Simulation summary

We ran MACE-MPA-0 (machine-learned potential) on SnGe3Te4 (C2/m) and found that its lowest Γ-point phonon frequency excluding acoustic modes (imaginary reported as negative) is -52.27 cm⁻¹.
When InAlSe3 (Cm, #8) is calculated with SevenNet-l3i5+D3(BJ) (machine-learned potential), the polycrystalline shear modulus in the Voigt-Reuss-Hill approximation is 19.81 GPa, the E_VRH is 52.65 GPa, the polycrystalline Poisson's ratio ν (Hill average) is 0.329, the vL (polycrystal) is 3.856 km/s, the polycrystalline shear wave velocity is 1.946 km/s and the Debye characteristic temperature from elastic data is 225.1 K.
We ran PBE on Na3VAs2 (Ibam, #72) and found that its largest atomic spin magnetic moment is 0.250 Bohr magnetons.
When MgCdHF3 (Cmcm, #63) (+1.5% biaxial strain in (001), no Poisson relaxation) is calculated with PBEsol, the strain-induced change in total energy is 2.305 meV per atom and the ⟨σ∥⟩ (tension positive) is 2.332 GPa.
When HfZr4V2N7 (Cm, #8) is calculated with PET-MAD-S 1.6 (machine-learned potential), the V/N is 11 Å³/atom.
We ran WC on SrMgS2 (P4/mmm) and found that its computed direct band gap is 1.532 eV.
We ran rSCAN on SnGeSSe (R3m, #160) and found that its computed direct band gap is 0.430 eV.
When AgInBr2 (P-3m1, #164) (+4.5% biaxial strain in (0001), no Poisson relaxation) is calculated with B3LYP, the computed direct band gap is 2.921 eV.
We ran PET-OMat-S (machine-learned potential) on Cu4In3Sn (Pmm2, #25) ([100] axis strained uniaxially by +2%) and found that its strain-induced change in total energy is 1.278 meV per atom and its axial stress under uniaxial loading (tensile positive) is 1.008 GPa.
When Sn2Ge3Si3 (Pm, #6) is calculated with PBE, the V/N is 25 Å³/atom.
We ran LDA on Bi2InGaO6 (P-6m2, #187) and found that its computed direct band gap is 1.801 eV.
When TaInAs (C2, #5) is calculated with PBEsol (remark: doubtful), the ρ is 10.93 g/cm³ and the unit-cell parameter b is 10.01 Å.
When FeCoPdNi (Pmmm, #47) is calculated with PBEsol, the V/N is 12 Å³/atom.
We ran r2SCAN+D3(BJ) on KLiTe (P4/nmm, #129) (+3% biaxial strain in (001), no Poisson relaxation) (remark: doubtful) and found that its reciprocal of the direction-averaged inverse hole effective mass is 0.722 mₑ.
When Ta2VMn (P2/m, #10) is calculated with PBE, the V/N is 15 Å³/atom.
We ran PBEsol on SnGe3 (P-3m1) (+4.5% biaxial strain in the (0001) plane, other dimensions held) and found that its lowest Γ-point phonon frequency excluding acoustic modes (imaginary reported as negative) is 37.64 cm⁻¹.
We ran PBE+D3(BJ) on ZrHfS2Se2 (P-3m1, #164) and found that its V/N is 23 Å³/atom.
When Be2ZnBr6 (C222, #21) is calculated with r2SCAN, the ρ is 3.041 g/cm³, the mean NN distance is 2.216 Å, the a is 6.917 Å, the unit-cell parameter b is 11.49 Å, the c is 7.733 Å and the mean first-shell distance at the Br site is 2.197 Å.
When Ta2MoN3 (P-6, #174) is calculated with MACE-MPA-0 (machine-learned potential) (remark: without LO-TO splitting), the highest Γ-point phonon frequency is 467 cm⁻¹.
We ran MACE-MPA-0 (machine-learned potential) on ScYAlN3 (P3m1, #156) and found that its enthalpy of formation is -1.5 eV per atom.
We ran PBE+D3(BJ) on Sn2Se3Te (P3m1, #156) and found that its enthalpy of formation is -0.2 eV per atom.
When 2H-InAs is calculated with GFN1-xTB (tight binding), the C44 is 11.44 GPa, the polycrystalline Poisson's ratio ν (Hill average) is 0.376, the Vickers hardness HV from an empirical formula is 2.170 GPa, the vL (polycrystal) is 3.587 km/s, the polycrystalline shear wave velocity is 1.601 km/s and the Debye characteristic temperature from elastic data is 176.9 K. Experiment gives InAs (F-43m) a Poisson's ratio of 0.28 (polycrystal), a longitudinal speed of sound of 4.2 km/s, a transverse speed of sound of 2.35 km/s and a Debye temperature of 262 K. Experiment gives InAs (sphalerite, F-43m) a Vickers hardness of 3.3 GPa.
When cubic perovskite SrTiO3 is calculated with r2SCAN (remark: doubtful: it includes the strain energy of another functional's geometry), the enthalpy of formation is -3.5 eV per atom. Experimentally, it has a formation enthalpy of -1670.7 kJ/mol (cubic, 298 K).
We ran SevenNet-l3i5 (machine-learned potential) on CuZnS2 (P-4m2, #115) and found that its V/N is 19 Å³/atom.